Calculated properties

Task: estimate the PBEsol result for layered hexagonal (held flat) ZnO with Be on 8.33% of the cation sites (clamped to the wurtzite phase's (0001) plane at +2% biaxial strain, one quasi-random Zn44Be4O48 cell) (remark: not checked against measurements).
Answer: unit-cell edge length a 3.245 Å and lattice constant c 4.782 Å